First-principles data

Compound & Space group & System & Theory & Remark & Result \\
\hline
β-silicon nitride & - & S incorporated on the N sublattice (S$_{\mathrm{N}}$), charge -2, spin 1/2, on the N site with 3 Si at a mean 1.74 Å, about C1 symmetry, nucleus: Si with 4 N at 1.70 to 1.75 Å, 5.49 Å from the atom with the most spin & PBEsol on HSE06 geometries & this charge is never the stable one; the isotropic part lacks core polarization & isotropic ²⁹Si hyperfine coupling a -22.2 MHz; axial ²⁹Si hyperfine coupling b (A∥ = a + 2b) -1.07 MHz \\
AbA CaC AbA CaC AbA-stacked 5-layer WSe$_{2}$ & - & sites lettered from the bottom, anions in capitals & LDA & not checked against measurements & theoretical band gap 1.0 eV \\
amorphous InGaZnO_x (In/Ga/Zn molar ratio 1/1/2) & - & O atom (bonded to 1 In, 1 Ga and 2 Zn; 2.61 Å from the defect) at an O vacancy holding one H (charge -1; as H on metal; the missing O was bonded to 1 In, 1 Ga and 2 Zn; nearest metals Zn at 2.1 Å, In at 2.3 Å, Zn at 2.3 Å, Ga at 2.5 Å and Ga at 3.4 Å) & HSE06 on r2SCAN geometries & such values missed their lab check; a learned potential made the glass; metals trap two of the electrons, and in HSE06 such forms are almost never as stable as charge +1; includes a lasting rearrangement of the glass & quadrupole coupling C_Q of ¹⁷O 2.62 MHz \\
an extra Ru atom in amorphous In2O3 & - & mean over cells' lowest sites & r2SCAN+rVV10 on r2SCAN geometries & not checked against measurements; a learned potential made the glass; charge or spin leaves the guest in some cells; inside a band & transition level above valence band (0/-1) 2.66 eV \\
aqueous-phase AlF$_{2}$(H$_{2}$O)-OAl(OH)$_{2}$(H$_{2}$O) & - & before any attack on the bond shown by the dash, its lowest tautomer has a proton moved & B3LYP-D4/C-PCM & - & Al-O distance (bond to the leaving group) 1.817 Å \\
amorphous InGaZnO_x (In/Ga/Zn molar ratio 2/1/1) & - & In atom (with a share of the trapped electrons; neighbours O at 2.14, 2.21, 2.25 and 2.40 Å; nearest metal Ga at 2.89 Å; 1.68 Å from the defect) at an O vacancy (charge 0; the missing O was bonded to 2 In and 1 Ga; nearest metals Ga at 1.6 Å, In at 1.7 Å, In at 2.2 Å, Zn at 3.8 Å and In at 3.9 Å) & r2SCAN & a learned potential made the glass & gain of s electrons in the atom's sphere (relative to the same atom without the defect) 0.12 \\
the reaction CCH2CHC* → CCHCHC* + H* on Ru(0001) & - & - & rev-vdW-DF2 & this method missed its lab check & activation barrier from the adsorbed reactant 0.36 eV \\
Al$_{5}$W(10$\bar{1}$1) & P6$_{3}$22, no. 182 & outer planes as cut: Al/Al/Al/W at depths of 0.0/0.3/0.7/1.0 Å & optB88-vdW//rev-vdW-DF2 & not checked against measurements; the surface reconstructs far from this termination & work function 4.4 eV \\
bare (110) face of tungsten & - & reaction Ru(tmm)(CO)3 → Ru(tmm)(CO)2* + CO* (Ru(tmm)(CO)3 = tricarbonyl(trimethylenemethane)ruthenium) at a full inhibitor layer of butanethiol (bound by BuSH → C4H9* + S* + ½ H2; 2.7 per nm²), less one molecule per cell,, 1.48 nm² cell, gas at 10 Pa & transition-state theory on optB88-vdW//r2SCAN+rVV10 & not checked against measurements; an unconfirmed saddle; the inhibitors move aside, over an unknown barrier; with estimated vibrations & Arrhenius activation energy of the reaction from the adsorbed state (250 °C) 0.99 eV; log10 of the rate constant of the reaction from the adsorbed state in s⁻¹ (250 °C) 3.5; log10 of the reverse rate constant in s⁻¹ (250 °C) 5.4; log10 of the forward rate per site in s⁻¹, ignoring the reverse reaction (250 °C) 3.4 \\
Mo(CO)₆ on the (101) surface of α-cristobalite SiO₂ carrying 4.9 Si–CH₃ groups per nm² & - & not dissociated, surface concentration 0.61E14 cm-2 & r2SCAN+rVV10 & - & shortest nonbonded distance from adsorbate C to surface H 2.69 Å \\
clean α-Al$_{2}$O$_{3}$(0001) & - & etch step *OH + *OH → *O + H2O(g) (H2O forming from OH and a neighbouring OH; once the site has reacted with 2 HCl), 1.37 nm² cell & r2SCAN+rVV10 & not checked against measurements; the initial surface may have a lower form & activation barrier 1.53 eV; reverse barrier (from the adsorbed products) 0.03 eV; overall barrier (largest rise from any state to a later one, desorption included) 2.89 eV \\
GaAs (F-43m) with Al on 6.25% of the Ga sites (1.4×10²¹ cm⁻³) & - & periodic array of neutral dopants, at the undoped r2SCAN lattice, site symmetry -43m & r2SCAN & not checked against measurements & mean nearest-neighbor distance of Al 2.452 Å; displacement of Al from the lattice site 0.00 Å; mean nearest-neighbor distance of the replaced atom in the undoped host 2.454 Å \\
amorphous form of InGaZnO$_{4}$ & - & Zn atom (neighbours O at 1.86, 2.07 and 2.10 Å; H at 1.59 Å; nearest metal Ga at 2.72 Å; 1.59 Å from the defect) at interstitial H (charge -1; as H on metal; nearest metals Zn at 1.6 Å, Zn at 1.7 Å, Ga at 2.5 Å, Ga at 2.8 Å and In at 3.5 Å) & r2SCAN ΔSCF & not checked against measurements; a learned potential made the glass; usually not the lowest form at this charge; includes a lasting rearrangement of the glass; without the cell's charged background, about 0.2 eV higher per unit of positive charge & core-level Zn 2p binding-energy shift (relative to its element's mean in the defect-free film) 0.52 eV \\
pseudomorphic Ta film on Mo(110) & - & - & rev-vdW-DF2 & the same calculation in r2SCAN+rVV10 missed its lab check on wetting & energy per atom to add monolayer 1 from the unstrained bulk metal (negative if it wets) -0.26 eV; energy per atom to add monolayer 2 from the unstrained bulk metal -0.05 eV; energy per atom to add monolayer 3 from the unstrained bulk metal 0.07 eV; change in surface energy from the first monolayer, against the bulk metal -0.59 J/m²; binding energy per atom of the first monolayer against free atoms (positive if bound) 8.51 eV; energy per atom to bury the first monolayer under the substrate's top layer -0.01 eV \\
pair of neutral I and Hg atoms in vacuum & - & lowest electronic state found, head-on collision, by centre-of-mass energy & scalar-relativistic CCSD(T) & not checked against measurements & distance of closest approach (at 1 eV) 2.248 Å; distance of closest approach (at 3 eV) 2.086 Å; distance of closest approach (at 10 eV) 1.845 Å; distance of closest approach (at 30 eV) 1.588 Å; distance of closest approach (at 100 eV) 1.298 Å; distance of closest approach (at 300 eV) 1.045 Å \\
Cu(111) (clean surface) & - & ordered monolayer of the thiol C11H22S (R-SH → RS* + ½ H2, R = undec-10-enyl), 3.64 molecules per nm², 1 per cell & BEEF-vdW on rev-vdW-DF2 geometries & not checked against measurements & work function of the uncoated surface 4.99 eV \\